[DFT-HSE06] Al2NiRu4W (R-3m, No. 166), (10-10) biaxial strain, ε_∥ = +2.4%, ε_⊥ = 0: electronic DOS in a window of about ±0.2 eV centered on the Fermi energy = 0.462 states/eV per atom, strain energy = 27.99 meV atom⁻¹, average in-plane normal stress (+ tensile, − compressive) = 13.17 GPa
[DFT-HSE06] BCd2Pd6 (Fm-3m, No. 225): electronic DOS in a window of about ±0.2 eV centered on the Fermi energy = 0.190 states/eV per atom